Computed values

loss of one Cl atom from adsorbed Al(CH3)ClF to the surface, forming Al(CH3)F* and Cl*, on Al-terminated Al3Ti(110) | harmonic transition-state theory on rev-vdW-DF2 (remark: this method missed its lab check on barriers) | log10 of the forward rate constant in s⁻¹ (200 °C): 10.3 | log10 of the forward rate constant in s⁻¹ (300 °C): 10.8 | log10 of the forward rate constant in s⁻¹ (400 °C): 11.1 | log10 of the backward rate constant in s⁻¹ (300 °C, per site at unit coverages): 12.5 | log10 of the reaction probability per collision from the gas (300 °C): 0.0
surface decomposition of WO2I2* to WO2I* + I* on the Si termination of tetragonal-phase WSi2(112) | harmonic transition-state theory on r²SCAN+rVV10//rev-vdW-DF2 (remark: the same calculation in rev-vdW-DF2 missed its lab check on barriers; the surface itself rearranges; the saddle is mainly another motion than the bond's breaking) | log10 of the forward rate constant in s⁻¹ (200 °C): 12.6 | log10 of the forward rate constant in s⁻¹ (300 °C): 12.6 | log10 of the forward rate constant in s⁻¹ (400 °C): 12.5
elementary step CCCC(C)O* + * → CCCCC* + O* on θ-CuAl2(001) with Al termination | harmonic transition-state theory on optB88-vdW//rev-vdW-DF2 (remark: the same calculation in rev-vdW-DF2 missed its lab check on barriers; the surface itself rearranges) | log10 of the forward rate constant in s⁻¹ (200 °C): 7.2 | log10 of the forward rate constant in s⁻¹ (300 °C): 8.3 | log10 of the forward rate constant in s⁻¹ (400 °C): 9.0 | log10 of the backward rate constant in s⁻¹ (300 °C, per site at unit coverages): -5.6
the reaction CCCC* → 2 C2* on Mo(321) | harmonic transition-state theory on optB88-vdW//rev-vdW-DF2 (remark: the same calculation in rev-vdW-DF2 missed its lab check on barriers) | log10 of the forward rate constant in s⁻¹ (200 °C): 10.9 | log10 of the forward rate constant in s⁻¹ (300 °C): 11.3 | log10 of the forward rate constant in s⁻¹ (400 °C): 11.5 | log10 of the backward rate constant in s⁻¹ (300 °C, per site at unit coverages): 1.2
RuOF3(a) → RuOF2(a) + F(a) on the Ru(0001) facet | harmonic transition-state theory on rev-vdW-DF2 (remark: this method missed its lab check on barriers) | log10 of the forward rate constant in s⁻¹ (200 °C): 8.9 | log10 of the forward rate constant in s⁻¹ (300 °C): 9.6 | log10 of the forward rate constant in s⁻¹ (400 °C): 10.0 | log10 of the backward rate constant in s⁻¹ (300 °C, per site at unit coverages): 6.9
the reaction Rh(CH3C(O)CHC(CH2)O)(acac)2* → Rh(acac)2* + CH3C(O)CHC(CH2)O* on Rh(111) precovered with 15.9 Si per nm², 1.57 nm² cell, acac: acetylacetonate | harmonic transition-state theory on rev-vdW-DF2 (remark: this method missed its lab check on clean surfaces' barriers; the saddle has no imaginary mode on a rigid slab; the saddle is mainly another motion than the bond's breaking) | log10 of the forward rate constant in s⁻¹ (200 °C): 11.8 | log10 of the forward rate constant in s⁻¹ (300 °C): 12.0 | log10 of the forward rate constant in s⁻¹ (400 °C): 12.1 | log10 of the backward rate constant in s⁻¹ (300 °C, per site at unit coverages): -5.6
decomposition of chemisorbed or physisorbed CH3N(CH3)CH2CN(CH)CH3 to surface-bound CH3N(CH2)CH2CN(CH)CH3 and H on Al/Co-terminated CoAl(110) | harmonic transition-state theory on RPBE//rev-vdW-DF2 | log10 of the forward rate constant in s⁻¹ (200 °C): 5.2 | log10 of the forward rate constant in s⁻¹ (300 °C): 6.5 | log10 of the forward rate constant in s⁻¹ (400 °C): 7.5 | log10 of the backward rate constant in s⁻¹ (300 °C, per site at unit coverages): 3.5
HI* + O* → OH* + I* on an Ni/Si-terminated NiSi(111) slab | harmonic transition-state theory on r²SCAN+rVV10//rev-vdW-DF2 (remark: the same calculation in rev-vdW-DF2 missed its lab check on barriers) | log10 of the forward rate constant in s⁻¹ (200 °C, per site at unit coverages): 11.0 | log10 of the forward rate constant in s⁻¹ (300 °C, per site at unit coverages): 11.1 | log10 of the forward rate constant in s⁻¹ (400 °C, per site at unit coverages): 11.2 | log10 of the backward rate constant in s⁻¹ (300 °C, per site at unit coverages): -1.7
AlClF* → AlF* + Cl* step on the Al-terminated γ-TiAl(110) slab | harmonic transition-state theory on RPBE//rev-vdW-DF2 | log10 of the forward rate constant in s⁻¹ (200 °C): 8.2 | log10 of the forward rate constant in s⁻¹ (300 °C): 9.0 | log10 of the forward rate constant in s⁻¹ (400 °C): 9.6 | log10 of the backward rate constant in s⁻¹ (300 °C, per site at unit coverages): 11.8
reaction Cu(hfac)* → Cu(CF3C(O)CC(CF3)O)* + H* on Cu(111), hfac: hexafluoroacetylacetonate | harmonic transition-state theory on r²SCAN+rVV10//rev-vdW-DF2 (remark: the same calculation in rev-vdW-DF2 missed its lab check on barriers) | log10 of the forward rate constant in s⁻¹ (200 °C): -9.5 | log10 of the forward rate constant in s⁻¹ (300 °C): -5.5 | log10 of the forward rate constant in s⁻¹ (400 °C): -2.6 | log10 of the backward rate constant in s⁻¹ (300 °C, per site at unit coverages): -1.8
CHCHCHCHC(a) → CHCCHCHC(a) + H(a) on the W(110) facet | harmonic transition-state theory on rev-vdW-DF2 (remark: this method missed its lab check on barriers) | log10 of the forward rate constant in s⁻¹ (200 °C): 10.7 | log10 of the forward rate constant in s⁻¹ (300 °C): 11.1 | log10 of the forward rate constant in s⁻¹ (400 °C): 11.3 | log10 of the backward rate constant in s⁻¹ (300 °C, per site at unit coverages): 2.8
SiHBr3_ad → SiBr3_ad + H_ad on TiSi2(021) (C49 phase, Si termination, axes b > c > a) | harmonic transition-state theory on rev-vdW-DF2 (remark: this method missed its lab check on barriers) | log10 of the forward rate constant in s⁻¹ (200 °C): 11.6 | log10 of the forward rate constant in s⁻¹ (300 °C): 11.8 | log10 of the forward rate constant in s⁻¹ (400 °C): 11.9 | log10 of the backward rate constant in s⁻¹ (300 °C, per site at unit coverages): 3.3 | log10 of the reaction probability per collision from the gas (300 °C): -1.7
cyclo[C(CHC)CCHCHCH]* → cyclo[C(CHC)CCCHCH]* + H* on Ir(111) | harmonic transition-state theory on RPBE//rev-vdW-DF2 | log10 of the forward rate constant in s⁻¹ (200 °C): 6.3 | log10 of the forward rate constant in s⁻¹ (300 °C): 7.8 | log10 of the forward rate constant in s⁻¹ (400 °C): 8.8 | log10 of the backward rate constant in s⁻¹ (300 °C, per site at unit coverages): 6.3
decomposition HCHO* → HCO* + H* over MnP-structured RhSi (011), Si termination, axes b < a < c | harmonic transition-state theory on RPBE//rev-vdW-DF2 | log10 of the forward rate constant in s⁻¹ (200 °C): 3.8 | log10 of the forward rate constant in s⁻¹ (300 °C): 5.4 | log10 of the forward rate constant in s⁻¹ (400 °C): 6.5 | log10 of the backward rate constant in s⁻¹ (300 °C, per site at unit coverages): 8.0 | log10 of the reaction probability per collision from the gas (300 °C): -4.2
reaction Ta(N(CH3)2)3N* → Ta(N(CH3)2)3* + N* on N-terminated ε-TaN(10-11) | harmonic transition-state theory on rev-vdW-DF2 (remark: this method missed its lab check on barriers; a lower path, on which other bonds change too, may exist) | log10 of the forward rate constant in s⁻¹ (200 °C): -10.2 | log10 of the forward rate constant in s⁻¹ (300 °C): -6.3 | log10 of the forward rate constant in s⁻¹ (400 °C): -3.5 | log10 of the backward rate constant in s⁻¹ (300 °C, per site at unit coverages): 1.1
the reaction Al(CH3CH(CH2)CH3)(acac)* → Al(CH3CH(CH2)CH3)* + acac* on Al/Sc-terminated Al3Sc(111), acac: acetylacetonate | harmonic transition-state theory on optB88-vdW//rev-vdW-DF2 (remark: the same calculation in rev-vdW-DF2 missed its lab check on barriers; DFT didn't follow the whole path) | log10 of the forward rate constant in s⁻¹ (200 °C): 7.5 | log10 of the forward rate constant in s⁻¹ (300 °C): 8.4 | log10 of the forward rate constant in s⁻¹ (400 °C): 9.1 | log10 of the backward rate constant in s⁻¹ (300 °C, per site at unit coverages): 8.8
the reaction Al(N(CH3)2)(Me-amd)* → Al(Me-amd)* + N(CH3)2* on Al/Ni-terminated NiAl(110), Me-amd: N,N'-dimethylacetamidinate | harmonic transition-state theory on RPBE//rev-vdW-DF2 | log10 of the forward rate constant in s⁻¹ (200 °C): 4.5 | log10 of the forward rate constant in s⁻¹ (300 °C): 6.1 | log10 of the forward rate constant in s⁻¹ (400 °C): 7.2 | log10 of the backward rate constant in s⁻¹ (300 °C, per site at unit coverages): 11.3
reaction SiCl2CH3* → CH3* + SiCl2* on Si-terminated IrSi(011) (axes b < a < c) | harmonic transition-state theory on RPBE//rev-vdW-DF2 | log10 of the forward rate constant in s⁻¹ (200 °C): 2.9 | log10 of the forward rate constant in s⁻¹ (300 °C): 4.6 | log10 of the forward rate constant in s⁻¹ (400 °C): 5.8 | log10 of the backward rate constant in s⁻¹ (300 °C, per site at unit coverages): 0.0
surface reaction CHCCH_ads → CHC_ads + CH_ads at the N/Ti-terminated (100) surface of TiN | harmonic transition-state theory on r²SCAN+rVV10//rev-vdW-DF2 (remark: the same calculation in rev-vdW-DF2 missed its lab check on barriers) | log10 of the forward rate constant in s⁻¹ (200 °C): -11.2 | log10 of the forward rate constant in s⁻¹ (300 °C): -6.9 | log10 of the forward rate constant in s⁻¹ (400 °C): -3.9 | log10 of the backward rate constant in s⁻¹ (300 °C, per site at unit coverages): 3.7
SiCl2I2* → SiCl2I* + I* on Ru/Si-terminated RuSi(110) with the CsCl structure | harmonic transition-state theory on rev-vdW-DF2 (remark: this method missed its lab check on barriers; it probably has a faster way to split) | log10 of the forward rate constant in s⁻¹ (200 °C): 11.9 | log10 of the forward rate constant in s⁻¹ (300 °C): 12.1 | log10 of the forward rate constant in s⁻¹ (400 °C): 12.3 | log10 of the backward rate constant in s⁻¹ (300 °C, per site at unit coverages): -3.7 | log10 of the reaction probability per collision from the gas (300 °C): 0.0
scission of CH2CH* into CH2C* and H* on the (100) face of the δ phase of Ni2Si terminated by Ni (axes b < a < c) | harmonic transition-state theory on rev-vdW-DF2 (remark: this method missed its lab check on barriers) | log10 of the forward rate constant in s⁻¹ (200 °C): 5.2 | log10 of the forward rate constant in s⁻¹ (300 °C): 6.7 | log10 of the forward rate constant in s⁻¹ (400 °C): 7.7 | log10 of the backward rate constant in s⁻¹ (300 °C, per site at unit coverages): 7.8
CHC(ads) → CH(ads) + C(ads) on Co(0001) | harmonic transition-state theory on optB88-vdW//rev-vdW-DF2 (remark: the same calculation in rev-vdW-DF2 missed its lab check on barriers) | log10 of the forward rate constant in s⁻¹ (200 °C): -1.1 | log10 of the forward rate constant in s⁻¹ (300 °C): 1.3 | log10 of the forward rate constant in s⁻¹ (400 °C): 3.1 | log10 of the backward rate constant in s⁻¹ (300 °C, per site at unit coverages): 5.3
Al–I bond cleavage AlI* → Al* + I* on the Al/Rh-terminated (110) face of RhAl | harmonic transition-state theory on RPBE//rev-vdW-DF2 | log10 of the forward rate constant in s⁻¹ (200 °C): 4.8 | log10 of the forward rate constant in s⁻¹ (300 °C): 6.1 | log10 of the forward rate constant in s⁻¹ (400 °C): 7.0 | log10 of the backward rate constant in s⁻¹ (300 °C, per site at unit coverages): 9.8 | log10 of the reaction probability per collision from the gas (300 °C): 0.0
loss of one O atom from adsorbed CO2 to the surface, forming CO* and O*, on Si-terminated CoSi2(111) | harmonic transition-state theory on r²SCAN+rVV10//rev-vdW-DF2 (remark: the same calculation in rev-vdW-DF2 missed its lab check on barriers; the barrier may be too low, as DFT didn't follow the whole path) | log10 of the forward rate constant in s⁻¹ (200 °C): 4.2 | log10 of the forward rate constant in s⁻¹ (300 °C): 5.9 | log10 of the forward rate constant in s⁻¹ (400 °C): 7.1 | log10 of the backward rate constant in s⁻¹ (300 °C, per site at unit coverages): 2.7 | log10 of the reaction probability per collision from the gas (300 °C): -3.1